## BaCa$_{2}$Al (P2$_{1}$/m, #11)
DFT (r2SCAN) results
volume: 40.3 Å³ per atom

## ZnAlInSiN$_{4}$ (I$\bar{4}$, #82)
hybrid DFT (HSE06) results
volume: 11.4 Å³ per atom